Computed values

We ran PBEsol on r2SCAN+rVV10 geometries on a ferroelectric Pca2_1 Hf0.5Zr0.5O2(001) film sandwiched between Ti-terminated TiN(111) electrodes under short-circuit conditions (8 cation planes thick, ordered alloy, rock-salt TiN strained to fit the film, abrupt single-domain model, polarization counted from cubic fluorite, with 1/2 O removed for each outermost cation at its top interface, polarized away from the top interface) (remark: not checked against measurements; the film became distorted at an interface) and found that its out-of-plane electric field in the film (negative if it opposes the polarization) is -2.5 MV/cm.

When an MFM capacitor at V = 0 (film: Pca21 Hf0.5Zr0.5O2 (001), both electrodes: Mo (110)) (8 cation layers thick, ordered alloy under +2% biaxial strain, bcc Mo strained to match the film, abrupt interfaces, single domain, polarization relative to cubic fluorite) is calculated with TASK on r2SCAN+rVV10 geometries (remark: not checked against measurements), the out-of-plane electric field in the film (negative if it opposes the polarization) is -0.6 MV/cm.

When a wurtzite Al0.67Sc0.33N(0001) film sandwiched between N-terminated NbN(111) electrodes under short-circuit conditions (ferroelectric: 8 cation layers, single domain, ordering: zigzag minority-cation chains, electrodes: rock-salt NbN strained to the ferroelectric, interfaces: abrupt) is calculated with TASK on r2SCAN+rVV10 geometries (remark: not checked against measurements; the electrode is strained by up to 5.0%; an electrode reconstructed), the out-of-plane electric field in the film (negative if it opposes the polarization) is -0.6 MV/cm.

When a wurtzite AlN(0001) film sandwiched between Ti-terminated TiN(111) electrodes under short-circuit conditions (thickness 12 cation planes, B1-TiN strained in plane to the ferroelectric, atomically sharp interfaces, monodomain) is calculated with r2SCAN+rVV10 (remark: not checked against measurements; sensitive to spin), the out-of-plane electric field in the film (negative if it opposes the polarization) is 1.4 MV/cm.

When a shorted capacitor of wurtzite AlN (0001) between N-ended MoN(0001) electrodes (8 cation planes thick, NiAs-type MoN strained to fit the film, abrupt single-domain model) is calculated with RPBE on r2SCAN+rVV10 geometries (remark: not checked against measurements; an electrode reconstructed), the out-of-plane electric field in the film (negative if it opposes the polarization) is 4.1 MV/cm.

We ran TASK on r2SCAN+rVV10 geometries on a metal-ferroelectric-metal stack of (001)-oriented P4mm BaTiO3 and Ag(001) electrodes at zero bias (16 cation planes thick, ending in TiO2 below and BaO above, fcc Ag strained to fit the film, abrupt single-domain model, polarized toward the top interface) (remark: not checked against measurements; carriers spilled into the film in r2SCAN+rVV10, so barriers and fields reflect a pinned band edge, not the interface) and found that its out-of-plane electric field in the film (negative if it opposes the polarization) is 0.0 MV/cm.

When a shorted capacitor of polar (Pca21) Hf0.5Zr0.5O2 (001) between W(110) electrodes (8 cation planes thick, ordered alloy, at +2% biaxial strain, bcc W strained to fit the film, abrupt single-domain model, polarization counted from cubic fluorite) is calculated with TASK on r2SCAN+rVV10 geometries (remark: not checked against measurements), the out-of-plane electric field in the film (negative if it opposes the polarization) is 2.3 MV/cm.

We ran LDA on r2SCAN+rVV10 geometries on (0001)-oriented wurtzite AlN between shorted (110)-oriented palladium electrodes (single-domain film of 8 cation layers, abrupt interfaces, fcc-Pd coherently strained to the film) (remark: not checked against measurements) and found that its out-of-plane electric field in the film (negative if it opposes the polarization) is -4.8 MV/cm.

We ran r2SCAN+rVV10 on ferroelectric orthorhombic (Pca2_1) HfO2(001) sandwiched between RhAl(110) electrodes under short-circuit conditions (thickness 8 cation planes, CsCl-structured RhAl strained in plane to the ferroelectric, atomically sharp interfaces, monodomain, polarization with respect to the cubic fluorite phase) (remark: not checked against measurements) and found that its out-of-plane electric field in the film (negative if it opposes the polarization) is 2.2 MV/cm.

When a shorted capacitor of wurtzite AlN (0001) between Mo(110) electrodes (8 cation planes thick, bcc Mo strained to fit the film, abrupt single-domain model) is calculated with PBEsol on r2SCAN+rVV10 geometries (remark: not checked against measurements), the out-of-plane electric field in the film (negative if it opposes the polarization) is 3.4 MV/cm.

When (0001)-oriented wurtzite AlN between shorted (110)-oriented tungsten electrodes (film: 10 cation layers, single domain, electrodes: BCC W strained to film, interfaces: abrupt) is calculated with r2SCAN+rVV10 (remark: not checked against measurements), the out-of-plane electric field in the film (negative if it opposes the polarization) is 3.9 MV/cm.

When a metal-ferroelectric-metal stack of (001)-oriented P4mm BaTiO3 and Pt(001) electrodes at zero bias (16 cation planes thick, ending in TiO2 below and BaO above, fcc Pt strained to fit the film, abrupt single-domain model, polarized toward the top interface) is calculated with PBEsol on r2SCAN+rVV10 geometries (remark: not checked against measurements), the out-of-plane electric field in the film (negative if it opposes the polarization) is 1.7 MV/cm.